Simulation summary

Crystal & Space group & System & Theory & Result \\
\hline
SnGe3O8 & Cmmm & -3% uniaxial strain along [001] & rigid-ion Morse (force field) & total energy per atom referenced to zero strain 13.19 meV/atom; tension-positive uniaxial stress -14.38 GPa \\
greenockite (cadmium monosulfide) & - & under biaxial strain of +2% in the (0001) plane, other dimensions fixed & MACE-MPA-0 (machine-learned potential) & total energy per atom referenced to zero strain 7.277 meV/atom; mean in-plane stress (negative in compression) 2.115 GPa \\
Ba2TiSnO6 & P4/mmm & +1.5% biaxial strain in the (001) plane, other dimensions held & GGA-PBE & total energy per atom referenced to zero strain 6.207 meV/atom; mean in-plane stress (negative in compression) 4.856 GPa \\
siderite (iron(II) carbonate) & #167 & +1.5% axial strain in the [1$\bar{1}$00] direction & PET-OMat-S (machine-learned potential) & total energy per atom referenced to zero strain 1.096 meV/atom; tension-positive uniaxial stress 2.241 GPa \\
trigonal InGaSb$_{2}$ & #156 & ε$_{biax}$ = +2% in the (0001) plane & GGA-PBE & total energy per atom referenced to zero strain 6.977 meV/atom; mean in-plane stress (negative in compression) 1.609 GPa \\
3R-gallium monoselenide & - & ε$_{biax}$ = -1.2% in the (0001) plane & PET-OMAD-S+D3(BJ) (machine-learned potential) & total energy per atom referenced to zero strain 2.615 meV/atom; mean in-plane stress (negative in compression) -1.539 GPa \\
orthorhombic Sr$_{3}$AlAs$_{3}$ & #64 & -3% axial strain in the [100] direction & PET-OMAD-S (machine-learned potential) & total energy per atom referenced to zero strain 5.966 meV/atom; tension-positive uniaxial stress -2.359 GPa \\
rhombohedral RbKSn$_{2}$O$_{3}$ & #166 & ε$_{biax}$ = -1% in the (0001) plane & SevenNet-0+D3(BJ) (machine-learned potential) & total energy per atom referenced to zero strain 1.320 meV/atom; mean in-plane stress (negative in compression) -1.007 GPa \\
orthorhombic MnFeNi$_{2}$P$_{2}$ & #31 & +2% axial strain in the [100] direction & PET-OMat-S (machine-learned potential) & total energy per atom referenced to zero strain 2.263 meV/atom; tension-positive uniaxial stress 3.335 GPa \\
rhombohedral GeSi$_{3}$ & #160 & under biaxial strain of +2% in the (0001) plane, other dimensions fixed & r2SCAN meta-GGA & total energy per atom referenced to zero strain 11.59 meV/atom; mean in-plane stress (negative in compression) 4.284 GPa \\
tetragonal hafnium(IV) oxide & - & ε$_{biax}$ = -2% in the (001) plane & GGA-PBE & total energy per atom referenced to zero strain 16.40 meV/atom; mean in-plane stress (negative in compression) -12.22 GPa \\
SiO2 & P6222 & +0.75% uniaxial strain along [1-100] & r2SCAN meta-GGA & total energy per atom referenced to zero strain 0.252 meV/atom; tension-positive uniaxial stress 0.998 GPa \\
rhombohedral In$_{2}$GaAlO$_{6}$ & #146 & sheared by +1.5% between the [11$\bar{2}$0] and [1$\bar{1}$00] axes & GGA-PBEsol & total energy per atom referenced to zero strain 0.693 meV/atom; shear stress 1.362 GPa \\
Ba2RuSnO6 & P4/mmm & -1% biaxial strain in the (001) plane & MACE-MPA-0 (machine-learned potential) & total energy per atom referenced to zero strain 2.272 meV/atom; mean in-plane stress (negative in compression) -2.649 GPa \\
rhombohedral Zr$_{2}$Rh$_{2}$BiSb & #160 & +1% axial strain in the [0001] direction & MACE-MPA-0 (machine-learned potential) & total energy per atom referenced to zero strain 1.133 meV/atom; tension-positive uniaxial stress 1.681 GPa \\
Suzuki-type Na$_{6}$MnCl$_{8}$ & - & +3% axial strain in the [110] direction & MACE-MPA-0 (machine-learned potential) & total energy per atom referenced to zero strain 1.817 meV/atom; tension-positive uniaxial stress 0.786 GPa \\